Simulation summary

| formula | case | theory | remark | E$_{TS}$ − E(gas-phase reactant) [eV] |
|---|---|---|---|---|
| the reaction CH3CH(CH3)OH* → CH3CH(CH2)OH* + H* on Ru(0001) precovered with 2.5 acac per nm² | 1.59 nm² cell, acac: acetylacetonate | optB88-vdW//rev-vdW-DF2 | the same calculation in rev-vdW-DF2 missed its lab check on clean surfaces' barriers; any barrier to entering the layer is left out | -0.14 |